DFT results

Q: What does PBEsol ΔSCF on r²SCAN geometries give for interstitial H in 2H-MoS2 (space group P63/mmc) (2H polytype, at the measured lattice, charge -1, atom: Mo with 6 S at 2.36 to 2.74 Å, 4.2 Å from the defect) (remark: such values missed their lab check, which had only other elements)?
A: The Mo 3d core-level binding energy shift from the defect-free crystal is -1.02 eV.